First-principles data

## Ir1 O2 (space group P4$_{2}$/mnm), carbon trapped by the iridium vacancy, C adjacent to 3 O
r2SCAN+rVV10 on rescaled r2SCAN geometries results
remark: not checked against measurements
binding energy of interstitial carbon to the vacancy excluding ZPE (positive for attraction): 5.40 eV
zero-point-corrected vacancy binding energy E$_{bind}$ of interstitial C (ZPE from r2SCAN, positive when binding is favorable): 5.37 eV

## Al1 N2 Ti1 (space group I4$_{1}$/amd), carbon trapped by the titanium vacancy, CN = 1 (N) for C, one Al relocated to an Ti site, host N pushed off lattice sites
RPBE on rescaled r2SCAN geometries results
remark: not checked against measurements; a site further from the vacancy may bind it more; the lone vacancy reconstructs, with one Al atom moved from its own site to a site of Ti
binding energy of interstitial carbon to the vacancy excluding ZPE (positive for attraction): 0.05 eV
zero-point-corrected vacancy binding energy E$_{bind}$ of interstitial C (ZPE from r2SCAN, positive when binding is favorable): 0.05 eV